First-principles data

With PET-MAD-S 1.6 (machine-learned potential), we obtain for TaV5W2 [I4/mmm, No. 139] an elastic modulus C44 of 43.74 GPa, a Hill-averaged Poisson ratio of 0.369, a v_L (polycrystal) of 4.644 km/s, a v_t (polycrystal) of 2.118 km/s and a Debye temperature (elastic) of 290.1 K. Calculations on TiIrCuAl6 [P4mm, No. 99] with PET-OMat-S (machine-learned potential) yield an elastic modulus C44 of 53.55 GPa, a Hill-averaged Poisson ratio of 0.290, a v_L (polycrystal) of 5.743 km/s, a v_t (polycrystal) of 3.121 km/s and a Debye temperature (elastic) of 397.4 K. With PBEsol, we obtain for In4AlN5 [I-4m2, No. 119] an elastic modulus C44 of 87.81 GPa, a Hill-averaged Poisson ratio of 0.317, a theoretical Vickers hardness (H_v, empirical model) of 9.227 GPa, a v_L (polycrystal) of 5.954 km/s, a v_t (polycrystal) of 3.081 km/s and a Debye temperature (elastic) of 422.5 K. Calculations on BaCuGe [P63/mmc, No. 194] with PET-MAD-S 1.6 (machine-learned potential) yield an elastic modulus C44 of 26.40 GPa, a Hill-averaged Poisson ratio of 0.309, a v_L (polycrystal) of 3.689 km/s, a v_t (polycrystal) of 1.941 km/s and a Debye temperature (elastic) of 218.4 K. With MACE-MPA-0 (machine-learned potential), we obtain for Ni8Al3B [P422, No. 89] an elastic modulus C44 of 12.36 GPa, a Hill-averaged Poisson ratio of 0.421, a v_L (polycrystal) of 5.307 km/s, a v_t (polycrystal) of 1.963 km/s and a Debye temperature (elastic) of 293.9 K. With SevenNet-0 (machine-learned potential), we obtain for MgAsO3 [R-3] an elastic modulus C44 of 63.23 GPa, a Hill-averaged Poisson ratio of 0.295, a v_L (polycrystal) of 7.105 km/s, a v_t (polycrystal) of 3.832 km/s and a Debye temperature (elastic) of 572.0 K. With PET-OMat-S (machine-learned potential), we obtain for KAuTe2 [P4/mbm, No. 127] an elastic modulus C44 of 6.05 GPa, a Hill-averaged Poisson ratio of 0.260, a v_L (polycrystal) of 2.053 km/s, a v_t (polycrystal) of 1.170 km/s and a Debye temperature (elastic) of 118.3 K. Calculations on HfMoN2 [P312, No. 149] with PET-OMat-S (machine-learned potential) yield an elastic modulus C44 of 180.7 GPa, a Hill-averaged Poisson ratio of 0.277, a v_L (polycrystal) of 6.540 km/s, a v_t (polycrystal) of 3.631 km/s and a Debye temperature (elastic) of 540.8 K.